Formula & Space group & System & Method & Remark & Result \\
\hline
OH adsorbed on Rh(111) precovered with 1.3 (Cp) per nm² & - & 1.57 nm² cell & RPBE//rev-vdW-DF2 & the same calculation in rev-vdW-DF2 missed its lab check on clean surfaces & formation energy with H2O(g) and H2(g) as reference states 0.45 eV \\
amorphous indium-zinc oxide (1:3 In:Zn) & - & O atom (bonded to 1 In and 3 Zn at 1.93 to 2.26 Å), defect-free quenched configuration #5 & r2SCAN with semicore states & such values missed their lab check; a learned potential made the glass & C_Q(¹⁷O) -2.07 MHz \\
the second intermediate in the aqueous oxidation of the Si-Sn bond of SiH3-SnH3 (a cluster model of SiGeSn) by HO2⁻ & - & 3 further explicit waters, etchant at 1 mol/L, multistep oxidation; at this point: with the bond broken and a new group on the center & B3LYP-D4/C-PCM & - & Si–Sn distance to the leaving group 4.315 Å; interatomic distance between Si and O in the new bond 1.693 Å; ∠(new bond, bond to LG) 72 degrees \\
Al2O3 on GaN(0001) & - & O atom (bonded to 1 H at 0.97 Å and 2 Al at 1.81 to 1.89 Å; bonded to the added H; 3.1 Å into the amorphous Al2O3 from the interface at the Ga face (0001) of GaN) at an O vacancy with added H (charge +3; 2.7 Å into the amorphous Al2O3 from the interface at the Ga face (0001) of GaN) in a stack & HSE06 hybrid DFT & one small model of the interface; the glass has partly ordered; includes a wider rearrangement of the stack; atoms move off their sites; the passivant doesn't stay bonded at the defect & ground-state intrinsic atomic orbital charge q_IAO of O -0.75 e \\
amorphous indium gallium zinc oxide with an atomic ratio of In:Ga:Zn = 1:3:2 & - & O atom (bonded to 1 In, 1 Ga and 2 Zn; 3.04 Å from the defect) at an O vacancy with one H 3.9 Å away (charge -1; as H on metal; the missing O was bonded to 1 Ga and 3 Zn; the metals nearest to the vacant site are Ga at 1.6 Å, Zn at 1.6 Å, Ga at 2.0 Å, Ga at 3.2 Å and Ga at 3.3 Å) & r2SCAN meta-GGA & such values missed their lab check; a learned potential made the glass; it may ionize in a larger cell; metals trap two of the electrons, and in HSE06 such forms are almost never as stable as charge +1 & C_Q(¹⁷O) -2.85 MHz; η (EFG) 0.24 \\
H2O* → OH* + H* on Ru(0001) with 2.9 trimethylenemethane units per nm² preadsorbed & - & 1.02 nm² cell, tmm: trimethylenemethane & rev-vdW-DF2 & this method missed its lab check on clean surfaces' barriers; it binds differently on the clean surface & transition-state destabilisation relative to the clean surface, both energies referenced to the gas (positive = less stable) 0.19 eV \\
C on Si's site near the interface of SiO2 on 4H-SiC(11-20) & - & 4.8 Å into the amorphous SiO2 from interface 2, at a site bonded to 4 O & HSE06 hybrid DFT & one site in one model; shallow levels aren't counted & q (stable for all E_F in the 4H-SiC gap) 0.00 e \\
GaN (gallium nitride) & - & lithium incorporated on the gallium sublattice complexed with germanium incorporated on the gallium sublattice (Li_Ga–Ge_Ga), charge 0, spin 1/2, about Cs symmetry, nucleus: N with 4 Ga at 1.94 to 1.96 Å, 2.99 Å from the atom with the most spin, mean of 2 alike & r2SCAN on HSE06 geometries & in a test radical the isotropic part was over 25% off the all-electron value & isotropic part of the nitrogen-14 hyperfine tensor 4.82 MHz; ¹⁴N dipolar HFCC A_dip (A∥ = A_iso + 2A_dip) 2.80 MHz \\
threefold-coordinated Ge with two Si and one Ge neighbours and an unpaired dangling bond, near SiO2 on relaxed Si0.5Ge0.5(001) & - & 0.5 Å into the Si0.5Ge0.5 from interface 2, total charge 0, reaction: Ge• + HCl → Ge-Cl + H & LC-ωPBE & one path at one site in one model; the released atom ends up bonded, not free; not checked against measurements & energy of the initial state with respect to the neutral dangling bond plus free HCl 0.79 eV; final-state energy on the reaction path, measured from the unreacted neutral dangling bond and isolated HCl 0.21 eV \\
diamond-structure Si (Fd-3m) in which Mg replaces 1.56% of the atoms (N_Mg = 7.7×10²⁰ cm⁻³) & - & neutral dopants in a periodic supercell, undoped r2SCAN lattice parameters, without SOC & LAK on r2SCAN geometries & not checked against measurements; its carriers are neither clearly free nor bound; the valence band edge is ill-defined & calculated mean in-gap impurity-band position ⟨E_IB⟩ − E_VBM (minority spin) 0.40 eV; calculated minimum energy E_min of the impurity-derived minority-spin gap states (vs. VBM) 0.28 eV; calculated upper edge of the minority-spin impurity band in the gap, measured from the valence band maximum 0.56 eV; occupancy of the minority-spin in-gap impurity band 5 %; Mg character of the minority-spin in-gap impurity band 6 %; combined contribution of the sites adjacent to the Mg dopant to the spin-minority defect band in the gap 38 % \\
amorphous indium gallium zinc oxide with an atomic ratio of In:Ga:Zn = 4:1:1 & - & O atom (bonded to 4 In; to 3 In without the defect; 3.03 Å from the defect) at interstitial H (charge -1; as H on metal; nearest metals In at 1.8 Å, In at 3.1 Å, In at 3.4 Å, In at 3.5 Å and In at 3.5 Å) & HSE06 on r2SCAN geometries & such values missed their lab check; a learned potential made the glass; usually not the lowest form at this charge & C_Q(¹⁷O) 3.28 MHz \\
monocation [Ga(C5H7O2)2(H2O)2]⁺ in water solution & - & octahedral, singlet, ligand bound by 4 carbonyl O; ligand, in any protonation state: acetylacetonate & B3LYP-D4/C-PCM with no outer waters & - & O-H bond distance (most positive H) 0.973 Å; zero-point energy 720.7 kJ mol⁻¹; CN_Ga 6 \\
amorphous indium gallium zinc oxide with an atomic ratio of In:Ga:Zn = 3:2:1 & - & O atom (bonded to 4 In at 2.09 to 2.33 Å), defect-free quenched configuration #8 & r2SCAN with semicore states & such values missed their lab check; a learned potential made the glass & C_Q(¹⁷O) 3.26 MHz \\
solid ScF3 & Pm-3m & etch reaction ScF3(s) + 2 NMe3(g) → ScF3(NMe3)2(g) & r2SCAN+rVV10 & - & ΔE_overall per atom removed 0.78 eV \\
amorphous HfO2 surface at a coverage of 6.7 F atoms per nm² & - & F atom (bonded to H, and to Hf of the surface; donating an H bond to F) of intact adsorbed HF, at a coverage of 0.84/nm² & r2SCAN ΔSCF on r2SCAN+rVV10 geometries & its lab check passed, but had no case like this; one small patch, and a learned potential made the glass; the surface is metastable, as it has a lower form; at best metastable, as a reacted form is lower; a bond of the surface opens & F 1s core ionization energy (relative to the vacuum level of the surface with no adsorbate, calibrated using one experimental peak) 692.91 eV \\
amorphous In-Ga-Zn oxide (In:Ga:Zn = 3:1:1) & - & O atom (neighbours In at 2.09 Å (which has 6 O), In at 2.12 Å (6 O), In at 2.15 Å (6 O)), defect-free, quenched sample 5, 1 eV broadening, energy scale calibrated to ZnO's measured peak & r2SCAN with a full core hole & not checked against measurements; a learned potential made the glass & O K-edge absorption intensity at the top of peak 1 of 2 (as a cross section) 1.08 Mb; σ_peak (O K-edge, 2nd of 2 peaks) 0.94 Mb \\
Ti (titanium) & P6_3/mmc & self-supporting film (orientation (10-10), thickness 1.27 nm), 10-atomic-layer slab, Ti-terminated on both sides with an unrelaxed first interlayer spacing of 0.85 Å & PBEsol on rescaled r2SCAN geometries & functionals differ widely on its moments & maximum magnetic moment per atomic site 0.27 Bohr magnetons; lowest signed atom-resolved magnetic moment (positive along the largest moment) -0.02 Bohr magnetons; net magnetic moment per 10-atom cell (sum of atomic moments) 0.92 Bohr magnetons \\
MgO & Fm-3m & Li on Mg's site next to Li on Mg's site, charge 0, spin 1, about D2h symmetry, nucleus: Mg with 6 O at 2.04 to 2.12 Å, 2.1 Å from the atom with the most spin, mean of 4 alike & r2SCAN on HSE06 geometries & HSE06, which gave the structure, may spread the hole too far & e²qQ/h for ²⁵Mg 0.41 MHz; net spin within the atom's Voronoi cell -0.001 electrons \\
non-crystalline Hf2Si2O5N2 & - & reaction Hf-O + H2 → Hf-H + H-O of one molecule with one Hf-O bond, single representative site, Hf-O length 2.33 Å, attacked Hf coordination 5 O + 2 N, leaving O coordination 1 Si + 2 Hf, angles at O of 87 and 108 deg to the bond & transition-state theory on r2SCAN+rVV10 & not checked against measurements; a learned potential made the glass; includes the molecule's move from another atom, where it may react more easily; the attacked bond doesn't fully break; no tunnelling or back reaction & lg A at 25 °C (prefactor A in s⁻¹, incl. ZPVE contribution) 13.8; lg A at 400 °C (prefactor A in s⁻¹, incl. ZPVE contribution) 13.2; lg A at 900 °C (prefactor A in s⁻¹, incl. ZPVE contribution) 13.0 \\
Ge (germanium) & - & yttrium at a substitutional site (Y_Ge), at the measured lattice, charge 0, spin 1/2, about C3v symmetry, nucleus: Ge with 4 Ge at 2.45 to 2.48 Å, 4.35 Å from the atom with the most spin, mean of 3 alike & HSE06 hybrid DFT & this charge is never the stable one; probably depends on the cell's size; sensitive to the k-mesh; the isotropic part lacks core polarization & smallest-magnitude principal value of the ⁷³Ge hyperfine tensor -4.67 MHz; germanium-73 hyperfine tensor eigenvalue with the middle absolute value -4.76 MHz; principal component of A(⁷³Ge) with the largest absolute value -9.58 MHz \\
non-crystalline As2Se3 & - & reaction Se-Se + HCl → Se-Cl + H-Se of one molecule with one Se-Se bond, at one typical 2.35 Å bond, attacked Se bonded to 1 Se and 1 As, leaving Se bonded to 1 Se and 1 As at 103° to the bond & transition-state theory on r2SCAN+rVV10 & not checked against measurements; a learned potential made the glass; other bonds change too; may be several orders of magnitude too high; rough, as the saddle's unstable mode wasn't resolved; no tunnelling or back reaction & common logarithm of the rate constant in s⁻¹ at T = 25 °C, given a molecule neighboring the bond -13.7; log10 of the rate in s⁻¹, normalized per bond, at the equilibrium gas loading for 1 bar and 25 °C -18.3 \\
Ni2Al3 & P-3m1 & germanium incorporated on the nickel sublattice (Ge_Ni) & r2SCAN meta-GGA & not checked against measurements & heat of solution of germanium (references: bulk Ge and bulk Ni) 2.05 eV \\
ZrSi2 (zirconium disilicide) & Cmcm & (100) facet, C49 structure, axes c < a < b, 16.6 Å slab relaxed in the 1×1 cell, cut through an atomic plane whose atoms are split between the two faces, 1 Zr + 1 Si per cell outermost on one face and 1 Zr + 3 Si per cell on the other, face with 1 Zr + 1 Si per cell outermost, Zr atom 1.18 Å below the outermost atom & r2SCAN meta-GGA & r2SCAN probably overstates the clean faces' magnetism & z − z_bulk (z along the outward surface normal) -1.21 Å; in-plane displacement from the bulk position 1.88 Å; net Bader charge 1.40 e; closest Zr-Si contact 2.741 Å; on-site magnetic moment m 0.01 Bohr magnetons \\
SiH3Cl adsorbed on the Co/Si-terminated (100) surface of CoSi precovered with 3.2 Me-amd per nm² & - & 1.56 nm² cell, Me-amd: N,N'-dimethylacetamidinate & optB88-vdW//rev-vdW-DF2 & the same calculation in rev-vdW-DF2 missed its lab check on clean surfaces; the surface itself rearranges; the layer rearranges into a higher form than its reference, and a lower one may exist; it may split as it lands; the layer has a lower arrangement that the search missed; the clean surface's cell may differ in width & coverage-induced change in adsorption energy from the clean surface (positive if weaker) 0.83 eV \\